Ir5Ge7 (No. 107), iridium-site ruthenium (RuIr) (5-fold site), 1/15 substitution / r2SCAN / substitution energy 0.36 eV